Simulation summary

According to vdW-DF2, tin at the zinc position (Sn_Zn) (6-fold site) in tetragonal Zn₂TiO₄ (site fraction 1/8) has a total magnetization of the cell of 0.001 μ_B and a maximum site-projected spin moment of 0.003 μ_B.